a free-standing (010) film of 6 cation layers cut from polar orthorhombic (Pca21) ZrO2, polar axis c, with 1 × (3 O replaced by 2 N) on each face per 27 Å² cell by r2SCAN+rVV10 (remark: not checked against measurements) → mean bond length of N bound to 4 cations (inside the film) 2.09 Å, mean Bader charge of N bound to 4 cations (inside the film) -1.56 e
m-HfO2 (001) slab in vacuum (P21/c, 6 cation layers), top and bottom surfaces each with 1 × (3 O exchanged for 2 N) per 26 Å² cell by r2SCAN+rVV10 (remark: not checked against measurements) → average surface M–N_4c bond length 2.19 Å, average Bader charge of 4-fold coordinated surface N -1.73 e, average surface M–O_2c bond length 2.03 Å, average Bader charge of 2-fold coordinated surface O -1.29 e